Co2IrAl4 in R-3m, 193Ir Mössbauer spectrum by r²SCAN -> iridium quadrupole splitting Δ 0.31 mm/s, electric field gradient V_zz at Ir 1.99 ×10²¹ V/m², electric field gradient asymmetry η at the iridium nucleus 0.06
Bi2O2Se(101)/AgCu2PS4(010) heterojunction by r2SCAN+rVV10 with HSE06 band edges (remark: this method missed its lab check) -> conduction-band edge of the film above that of the substrate -1.25 eV
Fe2(C2O4)(HPO4)2·2H2O in P-1, temperature: 300 K by r2SCAN+U+rVV10 -> % of heat-carrying phonon scattering from 4ph processes 10, tunnelling contribution as a percentage of thermal conductivity 11
TiFe12 in I4/mmm by r2SCAN+SOC -> local orbital moment on Ti for spin quantisation along the c axis -0.021 Bohr magnetons, titanium orbital moment m_orb for S ∥ a -0.026 Bohr magnetons
Rb2CuHgCl5 in Cmc2_1 by r2SCAN+rVV10 -> electric field gradient V_zz at Hg -15.7 ×10²¹ V/m², electric field gradient asymmetry η at the mercury nucleus 0.53
Sr2SnO2Se2 in C2/m, holes by HSE06+SOC -> Seebeck coefficient at 300 K and a carrier concentration of 1e+18 cm⁻³ 628 μV K⁻¹, Seebeck coefficient at 300 K and a carrier concentration of 1e+19 cm⁻³ 430 μV K⁻¹, Seebeck coefficient at 300 K and a carrier concentration of 1e+20 cm⁻³ 236 μV K⁻¹, Seebeck coefficient at 300 K and a carrier concentration of 1e+21 cm⁻³ 75 μV K⁻¹
Ga2Te2S in Cc by r2SCAN+rVV10 -> S a-axis RMS displacement at 298 K 0.130 Å, root mean square displacement (RMSD) of S along the crystallographic b axis at 298 K 0.120 Å, root mean square atomic displacement (S, ∥ c, 298 K) 0.166 Å
Mg2Si2AsP3 in C2 by r²SCAN -> As a-axis RMS displacement at 298 K 0.101 Å, root mean square displacement (RMSD) of As along the crystallographic b axis at 298 K 0.085 Å, root mean square atomic displacement (As, ∥ c, 298 K) 0.087 Å, P a-axis RMS displacement at 298 K 0.089 Å, root mean square displacement (RMSD) of P along the crystallographic b axis at 298 K 0.086 Å, root mean square atomic displacement (P, ∥ c, 298 K) 0.085 Å
MnFeP4O12 in C2/c, temperature: 300 K by r2SCAN+U -> frequency ω at which the normalized cumulative κ_L of 100 nm grains reaches 90% 267 1/cm
Ba6AuN3 in P2_1/m by r2SCAN+rVV10 -> electric field gradient V_zz at Au 15.8 ×10²¹ V/m², electric field gradient asymmetry η at the gold nucleus 0.21, magnitude of C_Q(Au) 209 MHz, maximum gold nuclear quadrupole resonance (NQR) frequency 105 MHz
ordered La2Sn0.5Si0.5 in P2_1/m, Mössbauer signal from 119Sn nuclei by r²SCAN -> tin quadrupole splitting Δ -0.46 mm/s, electric field gradient V_zz at Sn 5.01 ×10²¹ V/m², electric field gradient asymmetry η at the tin nucleus 0.78
Y4IrTe3 in Cmmm by r2SCAN+rVV10 -> net spin moment 0.00 μB/atom